Compound & Space group & Method & net magnetization [μB/atom] \\
\hline
tetragonal Ce₂AgO₂Se₂ & P-4m2, no. 115 & DFT (r2SCAN) & 0.14 \\
tetragonal Sr₂CuO₂F₂ & I4/mmm, no. 139 & r2SCAN+U & 0.00 \\
Ra2AmWO6 & Fm-3m & r2SCAN+U & 0.70 \\
CaCuPdF6 & P42nm & DFT (r2SCAN) & 0.00 \\
tetragonal CdFeTeO₆ & P4₂nm, no. 102 & r2SCAN+U & 0.00 \\
tetragonal YSc₄ & I4/mmm, no. 139 & DFT (r2SCAN) & 0.20 \\
MnScInS3 & Cmcm & DFT (r2SCAN) & 0.00 \\
tetragonal MnNiCu₂ & I-4m2, no. 119 & DFT (r2SCAN) & 1.09 \\
orthorhombic Sc₄MnAl₃ & Pmmm, no. 47 & DFT (r2SCAN) & 0.00 \\
NiRh2IrAl4 & R-3m & DFT (r2SCAN) & 0.14 \\
orthorhombic Co₃Ni & Pmm2, no. 25 & DFT (r2SCAN) & 1.51 \\
orthorhombic Ba₈Ag₂In₃ & Cmmm, no. 65 & DFT (r2SCAN) & 0.13 \\
monoclinic USbS₄ & C2/m, no. 12 & r2SCAN+rVV10 & 0.00 \\
monoclinic V₃Ni₅Sb₅ & C2, no. 5 & DFT (r2SCAN) & 0.00 \\
monoclinic KPb₂NpBr₈ & P2/m, no. 10 & r2SCAN+rVV10 & 0.33 \\
monoclinic ZrNbCo₂ & P2₁/m, no. 11 & DFT (r2SCAN) & 0.00 \\
LiPuZrSe4 & Imma & r2SCAN+rVV10 & 0.71 \\
tetragonal La₂MnIr₄P₃ & P-4m2, no. 115 & DFT (r2SCAN) & 0.00 \\
LiSr3Os2O9 & P-3m1 & DFT (r2SCAN) & 0.00 \\
EuHg2In & Fm-3m & DFT (r2SCAN) & 0.00 \\
triclinic C₁₈H₂₄CuN₂O₁₂ & P-1, no. 2 & r2SCAN+rVV10 & 0.02 \\
orthorhombic Li₃CuO₂F₂ & Cmmm, no. 65 & DFT (r2SCAN) & 0.00 \\
La3Co7Al2 & R-3m & DFT (r2SCAN) & 0.00 \\
orthorhombic RhPd₁₄Pt & Amm2, no. 38 & DFT (r2SCAN) & 0.50 \\